Simulation summary

Formula & Case & Theory & Remark & Result \\
\hline
B-niobium pentoxide & interstitial C atom & hybrid DFT (HSE06) & a lower state may be missing; the host's gap is unsure; this method missed its lab check & (3+/4+) defect level below the bottom of the conduction band 0.70 eV; (0/3+) defect level below the bottom of the conduction band 0.47 eV \\
interstitial O$_{2}$ molecule in a-InZnO with In:Zn = 1:3 & at a site beside a void where it rests at charge 0 as a triplet O2 molecule, with O bonded to Zn at 2.45 Å, In at 2.46 Å, and O bonded to Zn at 2.34 Å & HSE06 (relaxed in HSE06) & a learned potential made the glass; not checked against measurements, and a related check on crystals missed; one site in one model & (2−/−) defect level below the bottom of the conduction band 0.30 eV \\
interstitial H in amorphous In-Sn oxide (In:Sn = 5:1) & mean over samples & HISS & a learned potential made the glass; not checked against measurements; some of its traps are shallow in r2SCAN, and may ionise in a larger cell & trap depth below E$_{C}$ of the (+1/-1) level, with the energetically preferred site taken for each charge -0.75 eV \\
missing oxygen atom in amorphous In-Ga-Zn oxide with In, Ga and Zn in the atomic ratio 2:3:1 & mean over samples & HISS & a learned potential made the glass; not checked against measurements & trap depth below E$_{C}$ of the (+2/0) level, with the energetically preferred site taken for each charge 0.13 eV \\
interstitial H in amorphous In-Si-Zn oxide (In:Si:Zn = 3:1:2) & 145-atom sample no. 3 & DD-PBE0 & a learned potential made the glass; not checked against measurements & (+1/-1) transition level below the conduction band minimum (most stable site for each charge state, hydride only for charge -1) -0.12 eV; trap depth below E$_{C}$ of the (+1/-1) level, with the energetically preferred site taken for each charge 0.11 eV \\
F on O's site in amorphous In-Zn oxide (In:Zn = 1:2) & at an O site originally bonded to Zn at 1.92 Å, Zn at 1.99 Å, Zn at 2.08 Å, In at 2.10 Å & HISS & a learned potential made the glass; not checked against measurements; one site in one model; one of its charges may have a lower form & (−/+) defect level below the bottom of the conduction band -0.91 eV \\
interstitial H in amorphous In-Ga-Mg-O with an In:Ga:Mg atomic ratio of 1:1:1 & 154-atom cell, configuration 2 & DFT (r2SCAN) & a learned potential made the glass; not checked against measurements; the RPA puts such levels lower in energy & (+1/-1) transition level below the conduction band minimum (most stable site for each charge state, hydride only for charge -1) -0.59 eV; trap depth below E$_{C}$ of the (+1/-1) level, with the energetically preferred site taken for each charge -0.27 eV \\
interstitial O in a-InGaZnO$_{4}$ at a reduced density of 5.53 g/cm³ & site whose relaxed q = 0 state is a peroxy group, bonds in Å: first O to Ga 1.94 and In 2.19, second O to Ga 2.02 and In 2.14 & HISS & a learned potential made the glass; not checked against measurements, and a related check on crystals missed; a single hole may be bound too weakly; one site in one model & (−/0) defect level below the bottom of the conduction band 0.96 eV; (2−/−) defect level below the bottom of the conduction band 2.26 eV; (−/0) defect level above the top of the valence band 2.34 eV; (2−/−) defect level above the top of the valence band 1.04 eV \\